compound; space group; case; theory; remark; result
ReMo3S4Se4; #156; Te_{Se} center (site 3 of 4), 1 in every 12 substituted; PET-MAD-S 1.6 (machine-learned potential); doubtful: it includes the strain energy of another functional's geometry; substitution energy 0.8 eV
VTiN(11-20) slab; #156; 8.7 Å slab; PBEsol+DMFT; -; "largest lasting moment of a d shell in the paramagnet 0.969 μB; largest instantaneous moment of a d shell 2.090 μB; mass enhancement of the quasiparticles 1.673"
CrCuBaAs2(100) slab; #119; 8.1 Å slab; PET-OMat-S (machine-learned potential); -; surface energy 0.7 J/m2
ordered Ca2NCl0.5I0.5(11-20) slab; #166; 9.2 Å slab; PBEsol; -; surface energy 0.8 J/m2
HgRbF2Br(110) slab; #11; 7.8 Å slab; r2SCAN; -; "mean distance to the nearest neighbour 2.346 Å; distance between the film's outermost nuclei 5.900 Å; shortest distance between two atoms 2.115 Å"
Zn3PtY3Si2(10-10) slab; #189; 5.9 Å slab; HSE06; -; work function 3.1 eV
InNi3Au; #12; -; r2SCAN; doubtful: it includes the strain energy of another functional's geometry; energy of formation 0.1 eV/atom
Al3Au4Sr2Ge; #115; Ga_{Ge} center, 1 in every 4 substituted; r2SCAN; -; density of states within about 0.4 eV of the Fermi level 0.391 states/eV per atom